Calculated properties

unpassivated Ir(111) surface, reaction OH* → O* + H* (ligand's decomposition on a metal; following H2O → OH* + H), 1.02 nm² cell | rev-vdW-DF2//r2SCAN+rVV10 (remark: not checked against measurements) | reaction energy, E(products) − E(reactants): -0.22 eV
formation of MoOCl3* and NH3* from MoO(NH3)Cl3* on the Mo/N-terminated (001) facet of β-phase Mo2N | r2SCAN+rVV10//rev-vdW-DF2 (remark: this method puts whole depositions too far uphill; the program warned about an electronic state) | reaction energy at infinite separation of the adsorbed species: -0.06 eV
the reaction SiCl3CH3* → SiCl2CH3* + Cl* on Si-terminated CoSi2(111) | rev-vdW-DF2 (remark: not checked against measurements) | reaction energy at infinite separation of the adsorbed species: -0.64 eV
the reaction CH2NH* → CHNH* + H* on N-terminated ε-TaN(10-11) | RPBE//rev-vdW-DF2 (remark: not checked against measurements) | reaction energy at infinite separation of the adsorbed species: -0.53 eV
the reaction RuH* + H* → Ru* + H2* on Ru(0001) | rev-vdW-DF2 (remark: this method puts whole depositions too far uphill) | reaction energy at infinite separation of the adsorbed species: 0.47 eV
bond-breaking step that turns adsorbed CH2CH into adsorbed CH2C plus hydrogen adatom on Al/Ni-terminated NiAl(110) | RPBE//rev-vdW-DF2 (remark: not checked against measurements) | reaction energy at infinite separation of the adsorbed species: -0.03 eV
unpassivated clean AlAs(110) surface, reaction Ga (adatom) + Al (top layer) → Ga (top layer) + Al (adatom) (an adatom's exchange into the top layer), 1.36 nm² cell | r2SCAN+rVV10 (remark: not checked against measurements) | reaction energy, E(products) − E(reactants): 0.64 eV
formation of Al(N(CH3)2)2* and (Cp)* from Al(N(CH3)2)2(Cp)* on IrAl(110) terminated by both Al and Ir atoms | rev-vdW-DF2 (remark: this method puts whole depositions too far uphill) | reaction energy at infinite separation of the adsorbed species: -0.43 eV
*AlH(CH3)2I → *Al(CH3)2I + *H on Al3Ti(110) (Al-terminated) | RPBE//rev-vdW-DF2 (remark: this method puts whole depositions too far uphill; a bond is so stretched that an adsorbate may be little more than its pieces; an adsorbate has partly split) | reaction energy at infinite separation of the adsorbed species: 0.07 eV
the reaction (Cp)* → cyclo[CCHCHCHCH]* + H* on Mo(111) | RPBE//rev-vdW-DF2 (remark: not checked against measurements) | reaction energy at infinite separation of the adsorbed species: 0.10 eV
SiO2(101) (α-cristobalite, OCH3 coverage 4.9 nm⁻²), reaction OMe* + aniline → NHPh* + MeOH, 1.63 nm² cell | rev-vdW-DF2//r2SCAN+rVV10 (remark: not checked against measurements) | reaction energy from the separated reactants to the adsorbed products: -0.04 eV | reaction energy from the separated reactants to the separated products: 0.28 eV | desorption energy of the gaseous by-product: 0.31 eV
bond-breaking step that turns adsorbed CHNC(CH3)NCH into adsorbed CHNC(CH3)NC plus hydrogen adatom on Al/Co-terminated CoAl(110) | rev-vdW-DF2 (remark: not checked against measurements) | reaction energy at infinite separation of the adsorbed species: -0.46 eV
the reaction cyclo[CH(O)CH2CH2CHCHCH2CH2CH]* + O* → cyclo[C(O)CH2CH2CHCHCH2CH2CH]* + OH* on Cu(111) | optB88-vdW//rev-vdW-DF2 (remark: not checked against measurements) | reaction energy at infinite separation of the adsorbed species: -0.83 eV
CH2CO* → CH2* + CO* on W(110) | RPBE//rev-vdW-DF2 (remark: not checked against measurements) | reaction energy at infinite separation of the adsorbed species: -0.22 eV
clean Ge(001)-2×1, reaction AsH3(g) → AsH2* + H* (dissociative adsorption; AsH2 goes to the Ga atom and H to the Ge atom) at the two atoms of one dimer (bare Ge and bare Ga), 2.56 nm² cell | rev-vdW-DF2//r2SCAN+rVV10 (remark: not checked against measurements) | reaction energy with the separated reactants as the zero of energy, to the product: -1.01 eV
a-Al2O3 (7.2 OH/nm²), reaction AlMe2(OiPr) → AlC5H13O(H)* (in which the surface's O-H bond parts, with what it took from the surface in brackets; AlMe2(OiPr) = isopropoxodimethylaluminium), 1.11 nm² cell | optB88-vdW//r2SCAN+rVV10 (remark: not checked against measurements; one patch of a glass that a learned potential made; the slab has a lower form) | reaction energy from the separated reactants to the adsorbed products: -2.51 eV